Calculated properties

Calculations on the reaction O-Sn(NMe2)(OH)2* + H2O → O-Sn(OH)3* + HNMe2 (co-reactant's ligand exchange; following O-H* + Sn(NMe2)4 → O-Sn(NMe2)3* + HNMe2 and then O-Sn(NMe2)3* + H2O → O-Sn(NMe2)2(OH)* + HNMe2 and then O-Sn(NMe2)2(OH)* + H2O → O-Sn(NMe2)(OH)2* + HNMe2; the grafted Sn is bonded to one O of the surface) on OH-terminated α-cristobalite SiO$_{2}$(101) with 4.9 OH nm⁻² as single silanols (simulation cell of area 1.63 nm²) with rev-vdW-DF2//r2SCAN+rVV10 (remark: not checked against measurements) yield an adsorption energy before reaction (negative if bound) of -0.65 eV, a reaction energy (from the separated reactants to the separated products) of -0.04 eV, a reaction energy (from the separated reactants to the adsorbed products, before desorption) of -1.24 eV and a desorption energy of the gaseous product of 1.20 eV.
Calculations on the protolytic elimination of HCl from SiH$_{2}$Cl$_{2}$ + CH$_{3}$SH to form SiH$_{2}$ClSCH$_{3}$ in the gas phase with r2SCAN-D4//ωB97X-D3(BJ) yield a reaction enthalpy at 298 K of 30.4 kJ/mol.
Calculations on extra O atom at an interstitial site near the amorphous Al$_{2}$O$_{3}$/amorphous InGa$_{3}$Zn$_{2}$O$_{8}$ interface (5.8 Å into the amorphous InGa3Zn2O8 from interface 1, bonded to 1 O at charge +2, bonded to 1 Ga + 2 In + 1 Zn at charge -2, Fermi level at the VBM of amorphous InGa3Zn2O8, against O2 molecules) with HSE06 (remark: one site in one model; not checked against measurements) yield a formation energy (charge +2) of -1.17 eV and a formation energy (charge +1) of -0.23 eV.
With optB88-vdW//rev-vdW-DF2, we obtain for the reaction N2O* → N2* + O* on Ir(111) precovered with 7.8 Cl per nm² (1.03 nm² cell) (remark: the same calculation in rev-vdW-DF2 missed its lab check on clean surfaces' barriers; the layer rearranges into a higher form than its reference, and a lower one may exist; the search may have missed a lower arrangement of the layer) an activation barrier from the adsorbed reactant of 0.40 eV, a reverse activation barrier from the separately adsorbed products of 1.89 eV and an energy of the transition state relative to the gas-phase reactant of 0.17 eV.
With r²SCAN, we obtain for Co$_{Y}$ in cubic Y$_{2}$O$_{3}$ (lowest-energy configuration for each charge state) (remark: its two charges lie on unlike sites or axes; not checked against measurements) a transition level above valence band (-1/-2) of 3.95 eV, a pressure coefficient of the transition level's height above the valence band (-1/-2) of 58 meV/GPa and a pressure coefficient of the transition level's depth below the conduction band (-1/-2) of -31 meV/GPa.
With harmonic transition-state theory on rev-vdW-DF2, we obtain for the reaction SiF2CH3* → CH3* + SiF2* on Co/Si-terminated CoSi2(110) (remark: this method missed its lab check on barriers) a log10 of the forward rate constant in s⁻¹ (200 °C) of 3.6, a log10 of the forward rate constant in s⁻¹ (300 °C) of 5.1, a log10 of the forward rate constant in s⁻¹ (400 °C) of 6.1 and a log10 of the backward rate constant in s⁻¹ (300 °C, per site at unit coverages) of 7.5.
With r²SCAN, we obtain for an O atom (bonded to 5 In at 2.23 to 2.56 Å) in a-InGaO (In:Ga = 3:1) (defect-free quenched configuration #5) (remark: such values missed their lab check; a learned potential made the glass) a quadrupole coupling C_Q of ¹⁷O of -1.38 MHz and a field-gradient asymmetry η of 0.52.
Calculations on an N atom (bonded to 2 C and Ta; one of 3 alike) of intact adsorbed Ta(NMe2)5 on bare, distorted (100) surface of cubic TaN (areal coverage of 0.65 per square nanometer) with r2SCAN ΔSCF on r2SCAN+rVV10 geometries (remark: its lab check passed, but had no case like this; the thin slab distorts; the surface is metastable, as it has a lower form; partly dissociated, with a bond stretched by over 18%; the slab is probably too thin, so it may be 0.4 eV off; the hole is probably overscreened in this small cell; a charge-transfer final state, so the main line may lie higher) yield a core-level N 1s binding energy (from the Fermi level, calibrated to one measured line) of 398.70 eV, a core-level N 1s binding-energy shift (relative to the substrate's own line) of 0.28 eV and a final-state (screening) part of the N 1s shift (relative to the substrate's own line) of 1.32 eV.